Computed values

Calculations on the reaction Ge-Se + CH3OH → Ge-OCH3 + H-Se of one molecule with one Ge-Se bond in glassy GeSe (at one 2.41 Å bond picked for a low transition state and for a low product, with the attacked Ge bonded to 1 Se and 3 Ge, and the leaving Se to 2 Ge at an angle of 113° to the bond, with the molecule beside it, before it reacts) with r2SCAN+rVV10 (remark: a learned potential made the glass) yield a Bader charge of the attacked Ge of 0.29 e, a Bader charge of the leaving Se of -0.62 e, a Bader charge of the molecule's O of -1.20 e and a Bader charge of the transferred H of 0.60 e.
Calculations on the reaction Ge-Se + HCl → Ge-Cl + H-Se of one molecule with one Ge-Se bond in glassy GeSe₂ (Ge–Se site (2.4 Å, chosen for a low product energy), reactant complex: attacked Ge bonded to 4 Se, leaving Se to 2 Ge, angle 79° relative to the bond) with r2SCAN+rVV10 (remark: a learned potential made the glass) yield a Bader charge of the attacked Ge of 0.99 e, a Bader charge of the leaving Se of -0.52 e, a Bader charge of the molecule's Cl of -0.36 e and a Bader charge of the transferred H of 0.32 e.